First-principles data

Crystal  Symmetry  Theory  Result
ZnInGaSeS3  P1  r2SCAN  rms vibrational amplitude of zinc along a single axis at T = 0 K 0.049 Å; rms vibrational amplitude of indium along a single axis at T = 0 K 0.041 Å; rms vibrational amplitude of gallium along a single axis at T = 0 K 0.045 Å; rms vibrational amplitude of selenium along a single axis at T = 0 K 0.044 Å; rms vibrational amplitude of sulfur along a single axis at T = 0 K 0.053 Å
HAsTeO5  P21/c  r²SCAN+rVV10  rms vibrational amplitude of hydrogen along a single axis at T = 0 K 0.127 Å; rms vibrational amplitude of arsenic along a single axis at T = 0 K 0.038 Å; rms vibrational amplitude of tellurium along a single axis at T = 0 K 0.035 Å; rms vibrational amplitude of oxygen along a single axis at T = 0 K 0.064 Å
CuMnTeS  R3m  r2SCAN  rms vibrational amplitude of copper along a single axis at T = 0 K 0.052 Å; rms vibrational amplitude of manganese along a single axis at T = 0 K 0.053 Å; rms vibrational amplitude of tellurium along a single axis at T = 0 K 0.042 Å; rms vibrational amplitude of sulfur along a single axis at T = 0 K 0.055 Å
MgSb2F12  #5  r²SCAN+rVV10  rms vibrational amplitude of magnesium along a single axis at T = 0 K 0.052 Å; rms vibrational amplitude of antimony along a single axis at T = 0 K 0.035 Å; rms vibrational amplitude of fluorine along a single axis at T = 0 K 0.064 Å
BaIrTeO6  P312  r2SCAN  rms vibrational amplitude of barium along a single axis at T = 0 K 0.039 Å; rms vibrational amplitude of iridium along a single axis at T = 0 K 0.028 Å; rms vibrational amplitude of tellurium along a single axis at T = 0 K 0.030 Å; rms vibrational amplitude of oxygen along a single axis at T = 0 K 0.057 Å
LaNiTeO6  #5  r²SCAN+U  rms vibrational amplitude of lanthanum along a single axis at T = 0 K 0.035 Å; rms vibrational amplitude of nickel along a single axis at T = 0 K 0.036 Å; rms vibrational amplitude of tellurium along a single axis at T = 0 K 0.029 Å; rms vibrational amplitude of oxygen along a single axis at T = 0 K 0.057 Å
BaN  C2/m  r²SCAN+rVV10  rms vibrational amplitude of barium along a single axis at T = 0 K 0.040 Å; rms vibrational amplitude of nitrogen along a single axis at T = 0 K 0.071 Å
Ca2ScAlS5  #36  r2SCAN  rms vibrational amplitude of calcium along a single axis at T = 0 K 0.057 Å; rms vibrational amplitude of scandium along a single axis at T = 0 K 0.047 Å; rms vibrational amplitude of aluminum along a single axis at T = 0 K 0.052 Å; rms vibrational amplitude of sulfur along a single axis at T = 0 K 0.052 Å
NiSeO2  P1  r²SCAN+U  rms vibrational amplitude of nickel along a single axis at T = 0 K 0.046 Å; rms vibrational amplitude of selenium along a single axis at T = 0 K 0.042 Å; rms vibrational amplitude of oxygen along a single axis at T = 0 K 0.062 Å
SrRh2(P2O7)2  P-1  r2SCAN  rms vibrational amplitude of strontium along a single axis at T = 0 K 0.047 Å; rms vibrational amplitude of rhodium along a single axis at T = 0 K 0.030 Å; rms vibrational amplitude of phosphorus along a single axis at T = 0 K 0.039 Å; rms vibrational amplitude of oxygen along a single axis at T = 0 K 0.057 Å
SrAg2F8  I422  r2SCAN  rms vibrational amplitude of silver along a single axis at T = 0 K 0.042 Å; rms vibrational amplitude of strontium along a single axis at T = 0 K 0.044 Å; rms vibrational amplitude of fluorine along a single axis at T = 0 K 0.074 Å
NaGe3P3  #26  r2SCAN  rms vibrational amplitude of sodium along a single axis at T = 0 K 0.078 Å; rms vibrational amplitude of germanium along a single axis at T = 0 K 0.043 Å; rms vibrational amplitude of phosphorus along a single axis at T = 0 K 0.050 Å
Mn(CO3)2  P21/c  r²SCAN+U  rms vibrational amplitude of manganese along a single axis at T = 0 K 0.037 Å; rms vibrational amplitude of carbon along a single axis at T = 0 K 0.050 Å; rms vibrational amplitude of oxygen along a single axis at T = 0 K 0.057 Å
Ag4HgGe2S7  #9  r2SCAN  rms vibrational amplitude of silver along a single axis at T = 0 K 0.058 Å; rms vibrational amplitude of mercury along a single axis at T = 0 K 0.050 Å; rms vibrational amplitude of germanium along a single axis at T = 0 K 0.043 Å; rms vibrational amplitude of sulfur along a single axis at T = 0 K 0.056 Å
NbOF3  #39  r²SCAN+rVV10  rms vibrational amplitude of niobium along a single axis at T = 0 K 0.035 Å; rms vibrational amplitude of oxygen along a single axis at T = 0 K 0.062 Å; rms vibrational amplitude of fluorine along a single axis at T = 0 K 0.067 Å
Ag2Al2Te3Se  #5  r²SCAN+rVV10  rms vibrational amplitude of silver along a single axis at T = 0 K 0.054 Å; rms vibrational amplitude of aluminum along a single axis at T = 0 K 0.055 Å; rms vibrational amplitude of tellurium along a single axis at T = 0 K 0.042 Å; rms vibrational amplitude of selenium along a single axis at T = 0 K 0.046 Å
Ag5PS4Cl2  #38  r2SCAN  rms vibrational amplitude of silver along a single axis at T = 0 K 0.060 Å; rms vibrational amplitude of phosphorus along a single axis at T = 0 K 0.048 Å; rms vibrational amplitude of sulfur along a single axis at T = 0 K 0.055 Å; rms vibrational amplitude of chlorine along a single axis at T = 0 K 0.066 Å
Ag3PdF7  #8  r2SCAN  rms vibrational amplitude of silver along a single axis at T = 0 K 0.049 Å; rms vibrational amplitude of palladium along a single axis at T = 0 K 0.037 Å; rms vibrational amplitude of fluorine along a single axis at T = 0 K 0.072 Å
MgZn2O3  #9  r2SCAN  rms vibrational amplitude of magnesium along a single axis at T = 0 K 0.050 Å; rms vibrational amplitude of zinc along a single axis at T = 0 K 0.043 Å; rms vibrational amplitude of oxygen along a single axis at T = 0 K 0.054 Å
ZnMn2GeO6  #146  r²SCAN+U  rms vibrational amplitude of zinc along a single axis at T = 0 K 0.043 Å; rms vibrational amplitude of manganese along a single axis at T = 0 K 0.038 Å; rms vibrational amplitude of germanium along a single axis at T = 0 K 0.034 Å; rms vibrational amplitude of oxygen along a single axis at T = 0 K 0.053 Å
Li2ZnGeSe4  #7  r2SCAN  rms vibrational amplitude of lithium along a single axis at T = 0 K 0.094 Å; rms vibrational amplitude of zinc along a single axis at T = 0 K 0.050 Å; rms vibrational amplitude of germanium along a single axis at T = 0 K 0.042 Å; rms vibrational amplitude of selenium along a single axis at T = 0 K 0.047 Å
Sr2GaSbSe5  #36  r²SCAN+rVV10  rms vibrational amplitude of strontium along a single axis at T = 0 K 0.047 Å; rms vibrational amplitude of gallium along a single axis at T = 0 K 0.044 Å; rms vibrational amplitude of antimony along a single axis at T = 0 K 0.041 Å; rms vibrational amplitude of selenium along a single axis at T = 0 K 0.045 Å
hexagonal KLiSO4  -  r2SCAN  rms vibrational amplitude of potassium along a single axis at T = 0 K 0.064 Å; rms vibrational amplitude of lithium along a single axis at T = 0 K 0.082 Å; rms vibrational amplitude of sulfur along a single axis at T = 0 K 0.046 Å; rms vibrational amplitude of oxygen along a single axis at T = 0 K 0.074 Å
Cu2MnGeTe2S2  #5  r2SCAN  rms vibrational amplitude of copper along a single axis at T = 0 K 0.054 Å; rms vibrational amplitude of manganese along a single axis at T = 0 K 0.052 Å; rms vibrational amplitude of germanium along a single axis at T = 0 K 0.042 Å; rms vibrational amplitude of tellurium along a single axis at T = 0 K 0.039 Å; rms vibrational amplitude of sulfur along a single axis at T = 0 K 0.052 Å